{"formula": "hexagonal wurtzite ZnO(0001) surface hydroxylated with 5.6 bridge-bonded OH per nm²", "case": "reaction O-H* + SiH3(NiPr2) → O-SiH3* + HNiPr2 (first ligand exchange), 1.08 nm² surface cell", "xc": "r2SCAN+rVV10", "remark": "the polar slab has an unscreened field", "H-N distance at the transition state (a bond that the reaction forms) [Å]": 1.28, "Si-O distance at the transition state (a bond that the reaction forms) [Å]": 1.76, "O-H distance at the transition state (a bond that the reaction breaks) [Å]": 1.22, "Si-N distance at the transition state (a bond that the reaction breaks) [Å]": 1.97, "lower bound on the transition state's imaginary frequency [cm-1]": 681}